Computed values

formula & space group & theory & remark & top optical phonon [cm-1] \\
\hline
In$_{2}$GaN$_{2}$As & Imm2, #44 & PET-OMAD-S (machine-learned potential) & without LO-TO splitting & 507 \\